Simulation summary

Task: estimate the r²SCAN result for an O atom (bonded to 1 In, 1 Ga and 1 Zn; to 1 In, 2 Ga and 1 Zn without the defect; 3.57 Å from the defect) at an O vacancy (charge +2; the missing O was bonded to 2 In and 1 Ga; nearest metals In at 2.1 Å, In at 2.5 Å, Ga at 2.6 Å, Ga at 3.2 Å and Zn at 3.6 Å) in a-InGaZnO4 at a low density of 5.53 g/cm³ (remark: not checked against measurements; a learned potential made the glass; includes a lasting rearrangement of the glass; without the cell's charged background, about 0.2 eV higher per unit of positive charge; with the core hole its sign may differ).
Answer: initial-state O 1s binding-energy shift (relative to its element's mean in the defect-free film) 0.27 eV and initial-state O 1s binding-energy shift (relative to the same atom without the defect) -0.35 eV

Q: What does optB88-vdW//PBE0-D3(BJ) give for the gas-phase reaction Hdmpd → dmpd + H (Hdmpd: 2,4-dimethyl-1,3-pentadiene, dmpd: 2,4-dimethylpentadienyl) (remark: not checked against measurements)?
A: The reaction enthalpy at 298 K is 334.5 kJ/mol.

Task: estimate the rev-vdW-DF2 result for the reaction CH3OH* + F* → CH3O* + HF* on Ir(211) (remark: not checked against measurements).
Answer: reaction energy (each species adsorbed separately) 0.08 eV

Q: What does r²SCAN give for an In atom (bonded to 5 O; 2.45 Å from the defect) at interstitial H (charge -1; as a hydroxyl; nearest metals In at 2.4 Å, In at 2.5 Å, In at 2.6 Å, Ga at 2.9 Å and In at 2.9 Å) in indium gallium oxide (amorphous, 3 In per 1 Ga) (remark: such values missed their lab check, which had only other elements; a learned potential made the glass; it may ionize in a larger cell; metals trap two of the electrons, and in HSE06 such forms are almost never as stable as charge +1)?
A: The quadrupole coupling C_Q of ¹¹⁵In is -221 MHz and the field-gradient asymmetry η is 0.84.

Task: estimate the PBE0-D3(BJ)//ωB97X-D3(BJ) result for the product complex of the gas-phase ligand exchange Ir(C2H4)2Cp + Al(CH3)3 → Ir(C2H4)2(CH3) + Al(CH3)2Cp (singlet state) (remark: not checked against measurements).
Answer: enthalpy at 298 K relative to the separated reactants 18.4 kJ/mol

Q: What does r2SCAN+rVV10//rev-vdW-DF2 give for CN overlayer on Ru(0001) (lateral cell area: 1.02 nm²) (remark: at best metastable in rev-vdW-DF2)?
A: The mean formation energy per adsorbate (11.8 per nm², against CH4(g), NH3(g) and H2(g)) is 3.09 eV.

Q: What does PBE0-D3(BJ)/SMD//B3LYP-D4 give for the bond-cleaving attack of water, assisted by ethylenediamine (en), on the Si–N bond of the Si3N4 cluster model SiF3-N(SiH3)2 in the aqueous phase (3 extra explicit H2O, [etchant] = 1 M, associative pathway) (remark: this method missed its lab check)?
A: The Gibbs energy of the reactant complex relative to the separated reactants (25 °C) is 29.4 kJ/mol, the Gibbs energy of the first intermediate relative to the separated reactants (adduct, 25 °C) is 1.3 kJ/mol, the Gibbs energy of the second intermediate relative to the separated reactants (adduct, 25 °C) is -51.6 kJ/mol, the Gibbs energy of the third transition state relative to the separated reactants (Si-O forms and H transfer, 25 °C) is -7.9 kJ/mol, the Gibbs energy of the third intermediate relative to the separated reactants (adduct, 25 °C) is -23.4 kJ/mol and the Gibbs energy of the fourth transition state relative to the separated reactants (H transfer, 25 °C) is -8.4 kJ/mol.

Q: What does r2SCAN on r2SCAN+rVV10 geometries give for a slab model of the orthorhombic Pca21 HfO2 (100) surface (free-standing, 6 cation layers) (P ∥ c, 2 H2O(ads) per face, 25 Å² cell) (remark: not checked against measurements; sensitive to the arrangement of H)?
A: The magnitude of the difference between its faces' vacuum levels is 0.01 eV.

Q: What does r²SCAN give for an O atom (bonded to 2 Ga and 1 Zn at 1.81 to 2.03 Å) in In-Ga-Zn oxide (amorphous, 1:1:2 metal atomic ratio) (pristine, quenched model 1) (remark: such values missed their lab check; a learned potential made the glass)?
A: The quadrupole coupling C_Q of ¹⁷O is 5.45 MHz and the field-gradient asymmetry η is 0.84.

Task: estimate the transition-state theory on r2SCAN+rVV10 result for the etch step Cl2(g) → Cl (held as an anion, near the surface but with no covalent bond to it) + Cl (on the site's own Si and its neighbour Si), with the surface's Si-Si (the named bond) parted (the first reaction of Cl2 near the Si-Si dimer bond of (*Si)2(*SiCl)SiCl) on mono-Cl-terminated Si(100)-(2×1) (one Cl bonded to each dimer atom) (A = 1.18 nm² per surface cell) (remark: this method missed its lab check on barriers; another bond may react more easily).
Answer: log10 of the rate of crossing the barrier in s⁻¹ (from the gas at 1 Torr, per free site, 25 °C) -6.1, log10 of the rate of crossing the barrier in s⁻¹ (from the gas at 1 Torr, per free site, 250 °C) -2.4, log10 of the rate of crossing the barrier in s⁻¹ (from the gas at 1 Torr, per free site, 600 °C) -0.3, log10 of the rate constant of crossing the barrier in s⁻¹ (from the adsorbed state, 25 °C) 0.8 and log10 of the rate constant of crossing the barrier in s⁻¹ (from the adsorbed state, 250 °C) 5.4

Q: What does ωB97M-V//ωB97X-D3(BJ) give for CH3Br⁺ → Br⁺ + CH3 in the gas phase (remark: not checked against measurements)?
A: The dissociation energy at 0 K is 4.32 eV.

Q: What does DD-PBE0 give for N_O in amorphous In-Ga-Zn-O (In:Ga:Zn = 3:1:1) (site: O, original coordination: 2 Ga (1.85, 1.95 Å) + 1 In (2.16 Å), Fermi level: CBM, reference states: ½N2 and ½O2) (remark: a learned potential made the glass; not checked against measurements, and a related check on crystals missed; one site in one model)?
A: The formation energy (charge +1) is 4.60 eV and the formation energy (charge -1) is 4.20 eV.